| crystal | space group | functional | computed band gap [eV] |
|---|---|---|---|
| NaLiS | P4/nmm | GW (G₀W₀@r²SCAN) | 5.35 |